Sc2Ti2N3 (space group P-1), P incorporated on the N sublattice (P_N) (next to 3 Sc and 3 Ti), 1 in 15
functional: HSE06
remark: doubtful: it includes the strain energy of another functional's geometry
energy of substitution: 3.0 eV

Te (space group P3121), substitutional Cu atom (Cu_Te), 1 in 27
functional: PBEsol+D3(BJ)
remark: doubtful: it includes the strain energy of another functional's geometry
energy of substitution: 0.7 eV

β-MoGe2 (space group I4/mmm), Zn incorporated on the Ge sublattice (Zn_Ge), 1 in 18
functional: OFR2
remark: doubtful: it includes the strain energy of another functional's geometry
energy of substitution: 0.4 eV

wolframite-type MgWO4, Cu incorporated on the Mg sublattice (Cu_Mg), 1 in 4
functional: r²SCAN
energy of substitution: 5.3 eV